First-principles data

Task: estimate the DFT-r2SCAN result for tetragonal HfTa₂N [P4/nmm].
Answer: lowest optical-branch frequency at the BZ center (negative for an imaginary mode) 73.81 cm-1

Task: estimate the DFT-r2SCAN result for triclinic Au₂HPS₄ [P1] (in the unit cell of Ag₂HPS₄).
Answer: lowest optical-branch frequency at the BZ center (negative for an imaginary mode) 39.59 cm-1, average electronic part of the relative permittivity 6.939 and static refractive index n(0) averaged over directions 2.634